DFT results

crystal  symmetry  system  theory  result  expt.
Co4Ni  Immm  +2% (100) biaxial strain, out-of-plane dimension fixed  EAM (force field)  E_strained − E_unstrained 14.41 meV/atom; average of the two in-plane principal stresses (tension taken as positive) 9.783 GPa  -
C18H14N2S4  P21/c  (100)-plane biaxial strain: +1%  DD-r2SCANH  calculated bandgap energy 3.93 eV  -
ZrNiGe  Pnma  -1% strain applied along the [010] axis  DFT-r2SCAN  first-shell Zr bond distance (max.) 3.516 Å; mean transverse strain ε_trans 0.302 %  -
K2AgAuSe2  C2/m  -  EV93  average ε∞ 4.493; long-wavelength index of refraction (isotropic average) 2.120  -
SrCoHgGa2  P4/mmm  -  DFT (LDA)  formation energy from the elements -0.38 eV per atom  -
Cs3BiBr6  Fm-3m  -  DFT-PBEsol  volume per atom 46.5 Å³ per atom  -
Si4CSn3  Pmm2  -  DFT-PBEsol  volume per atom 21.5 Å³ per atom  -
CI3F  Pnma  at 6 GPa  r2SCAN+D3(BJ)  volume per atom 24.6 Å³ per atom  -
Ba3Ga3Si2SbO14  P321  -  M06-2X  calculated bandgap energy 8.56 eV  -
cubic tin dioxide  Pa-3  +2.25% shear, axes [110] and [001]  DFT-PBEsol  calculated bandgap energy 0.78 eV  SnO2 (P42/mnm): band gap = 3.6 eV (n-type)
HfNbSe3Te  P3m1  -  rVV10  formation energy from the elements -0.91 eV per atom  -
CrMnAs  P4/nmm  -  PET-OMat-S (machine-learned potential)  formation energy from the elements -0.10 eV per atom  -